Compound & System & Method & Result \\
\hline
gas-phase ligand exchange Ti(N(CH3)2)4 + AlI3 → Ti(N(CH3)2)3I + Al(N(CH3)2)I2 & - & ωB97X-D3(BJ) & internuclear separation of the reacting Ti–N bond in the first reactant 1.90 Å; Ti–N Mayer bond order in the first reactant (reacting bond) 0.96; Hirshfeld charge of Ti in the first reactant 0.51 e; Al–I interatomic distance for the bond undergoing reaction in the second reactant 2.43 Å; Mayer bond order of the reacting Al-I bond in the second reactant 1.29; charge on the aluminum centre in the second reactant by Hirshfeld partitioning 0.35 e \\
second intermediate in the aqueous cleavage of the Ti-N bond of TiF3-NH2 (a cluster model of the oxidised surface of a nitride of Ti) by H3PO4 & 3 further explicit waters, etchant at 1 mol/L, a path on which the metal first binds the new group; at this point: with the bond whole and a new group other than water on the metal & B3LYP-D4/C-PCM & r(Ti–N_leaving) 2.218 Å \\
transition state of the gas-phase ligand exchange Ti(N(CH3)2)3Cp + Si2H6 → TiH(N(CH3)2)2Cp + CH3N(CH3)SiH2SiH3 & singlet pathway & ωB97X-D3(BJ) & length of the breaking Ti–N bond 2.06 Å; Mayer bond index of the breaking Ti···N bond 0.68; length of the breaking Si–H bond 1.50 Å; Mayer bond index of the breaking Si···H bond 0.80; r_Ti–H (forming bond) 2.37 Å; Ti–H Mayer bond order (forming bond) 0.15 \\